First-principles data

Ca2MgRh2 [P4/mbm] was studied in SevenNet-0 (machine-learned potential) (remark: without LO-TO splitting), where its ω_max(Γ) equals 243 1/cm. A neutral N vacancy defect (next to 4 W) in Ta2W3MoN6 [P3m1] (48 atoms/cell) was studied in DFT (r2SCAN), where its average nearest-neighbor outward relaxation at the defect site equals -0.157 Å and its largest displacement magnitude among host-lattice atoms equals 0.174 Å. Within optB88-vdW, a C dopant on a N site (next to 6 Nb) in TiNb2N3 [P-6m2] (1/12 substitution) is found to have a density of states within about 0.4 eV of the Fermi energy of 0.520 states/eV per atom. InGa2As3 [P1] was studied in DFT (r2SCAN), where its cell parameter a equals 5.810 Å, its b equals 7.101 Å and its lattice constant c equals 8.232 Å.